Computed values

According to optB88-vdW, Hg substituting for In in YScInAl [P4mm] (1 in 8) (remark: doubtful: it includes the strain energy of another functional's geometry) has an energy of substitution of -0.08 eV. At the r2SCAN meta-GGA level, As_{Ga} in beta-CoGa (1/16 substitution) (remark: doubtful: the reference from which the result counts may be unsound) shows an energy of substitution of 0.35 eV. At the r2SCAN meta-GGA level, Br substituting for I (5-fold site) in Cs3LaI6 [P42/m] (1 in 24) shows an energy of substitution of -0.52 eV. At the rVV10 level, Y_{Sc} in monoclinic ScInTe3 [#9] (1/6 substitution) shows an energy of substitution of -0.47 eV. At the r2SCAN meta-GGA level, Au_{Pt} (site 1 of 5) in tetragonal NbPt12Zn3 [#123] (1/24 substitution) shows an energy of substitution of 1.04 eV. According to PBEsol+D3, In_{Zn} in chalcopyrite ZnSnAs2 (1/8 substitution) (remark: doubtful: it includes the strain energy of another functional's geometry) has an energy of substitution of 0.57 eV. At the r2SCAN meta-GGA level, Zr_{V} in monoclinic Na3VF6 (1/4 substitution) shows an energy of substitution of -2.20 eV. According to BEEF-vdW, Sn_{Mn} in tetragonal MnFe2Al [#139] (1/8 substitution) (remark: doubtful: it includes the strain energy of another functional's geometry) has an energy of substitution of 1.16 eV. At the r2SCAN meta-GGA level, B_{O} in cubic MgO2 [#205] (1/32 substitution) shows an energy of substitution of 3.60 eV. At the r2SCAN+SOC level, P_{Se} (site 3 of 5) in triclinic Ti3Se5 [#2] (1/20 substitution) (remark: doubtful: it includes the strain energy of another functional's geometry) shows an energy of substitution of 0.93 eV. According to DFT (PBEsol), Ni_{Ta} (site 2 of 2) in 4Hb-TaSe2 [#194] (1/12 substitution) (remark: doubtful: it includes the strain energy of another functional's geometry) has an energy of substitution of 2.90 eV. At the HSE06 hybrid DFT level, Se_{Cl} in hexagonal FrCdCl3 [#194] (1/18 substitution) (remark: doubtful: it includes the strain energy of another functional's geometry) shows an energy of substitution of 2.57 eV. At the DFT-LDA level, Te substituting for As (next to 3 Al and 1 In) in In2Al2AsSb3 [Cm] (1 in 6) (remark: doubtful: it includes the strain energy of another functional's geometry) shows an energy of substitution of 0.28 eV. According to DFT-LDA, Hg_{In} in hexagonal InBi [#187] (1/18 substitution) (remark: doubtful: it includes the strain energy of another functional's geometry) has an energy of substitution of 0.26 eV. According to r2SCAN+SOC, Zr_{La} (site 1 of 2) in hexagonal LaZnSn [#194] (1/12 substitution) has an energy of substitution of 2.15 eV. According to GAM, Cl_{Br} (site 1 of 3) in orthorhombic Rb2CuBr3 [#62] (1/24 substitution) (remark: doubtful: it includes the strain energy of another functional's geometry) has an energy of substitution of -0.31 eV.